DFT results

| compound | symmetry | case | lab value | functional | remark | electron affinity (EA) [eV] |
|---|---|---|---|---|---|---|
| YSc2N3 | - | thin (110)-oriented layer, approx. thickness: 9 Å, orientation: {100} (parent cubic basis), substitution: Ga for outermost Y | - | DFT-PBEsol | - | 4.07 |
| Sc2Ge2Se5 | P-3m1 | free-standing 2D crystal, 2-layer slab | - | DFT (LDA) | - | 5.24 |
| Cd2Hg2SeTe3 (11-20) | R3m | d_slab = 6.9 Å | - | DFT-r2SCAN | - | 4.12 |
| Bi2O2Te | - | thin (101)-oriented layer, thickness: approx. 8 Å, indexing: ordered cell, substitution: La for outermost Bi | - | DFT-PBEsol | - | 1.20 |
| BiIr2NbS8 | Pmn2_1 | free-standing 2D crystal, layer number N = 1 | - | DFT (LDA) | doubtful | 5.85 |
| CdPdO2 (110) | Pmna | d_slab = 7.0 Å | - | DFT-PBE | - | 4.80 |
| In3P2As (11-20) | P3m1 | d_slab = 6.3 Å | - | DFT-r2SCAN | - | 4.46 |
| rutile GeO2 | P42/mnm | (100) surface, 4.5 Å film | - | DFT-PBE | - | 6.12 |
| ordered AlSe0.5S0.5 | R3m | free-standing 2D crystal, 3-layer slab | - | PBEsol+D3 | - | 4.16 |
| PbGeSSe | Pmn21 | (100) surface, 6.0 Å film | - | DFT-PBEsol | doubtful: the cell's symmetry or starting geometry may have kept it from a lower structure | 4.05 |
| LuN | - | thin (001)-oriented layer, ~10 Å thick, outermost Lu replaced by Sc | - | DFT-PBEsol | - | 3.52 |
| stishovite (SiO2) | - | (001) surface plane, d_slab = 5.4 Å | SiO2 (amorphous): electron affinity = 0.9 eV (300 K, approximate) | PBE+D4 | - | 3.72 |
| LiGaS2 (10-10) | P-3m1 | d_slab = 18.3 Å | - | PW91 | - | 4.96 |
| rock-salt KF (001) | - | d_slab = 10.6 Å | - | DFT-PBEsol | - | 0.71 |
| zinc-blende CdS (110) | F-43m | d_slab = 4.2 Å | CdS (P63mc): electron affinity = 4.5 eV (approximate value) | DFT-PBE | - | 3.92 |
| wurtzite AlAs (10-10) | P6_3mc | d_slab = 10.4 Å | AlAs (zincblende, F-43m): electron affinity = 3.5 eV (298 K) | PBE+SOC | - | 3.81 |
| ordered Ga0.8Al0.2As (100) | Imm2 | d_slab = 4.0 Å | - | HSE06@PBE | doubtful: the k-points may have missed a band edge, or a crossing of bands | 3.44 |
| CaHF (110) | F-43m | d_slab = 11.5 Å | - | DFT-HSE06 | - | 0.89 |
| Cs2AgGaF6 | Fm-3m | (110) surface, 6.4 Å film | - | DFT-PBE | - | 3.60 |
| Y2ScAlO6 | - | thin (11-20)-oriented layer, thickness: approx. 8 Å | - | WC | - | 2.34 |
| 4H-Ge (0001) | P6_3/mmc | H-capped slab of thickness 20.0 Å | - | MS2 | - | 4.23 |
| ordered Mg0.5Zn0.5O (11-20) | P3m1 | d_slab = 8.2 Å | - | revPBE | - | 3.40 |
| ordered In0.5Ga0.5Sb (11-20) | P3m1 | d_slab = 8.9 Å | - | DFT-HSE06 | - | 3.63 |
| pyrite-type MgTe2 (111) | - | d_slab = 12.3 Å | - | PBE+D3(BJ) | - | 4.84 |